Calculated properties

C16H16N6 (space group P21/c)
functional: hybrid DFT (HSE06)
theoretical band gap: 1.43 eV

KGdW2O8 (space group C2/c)
functional: DFT (r2SCAN)
formation energy: -2.75 eV per atom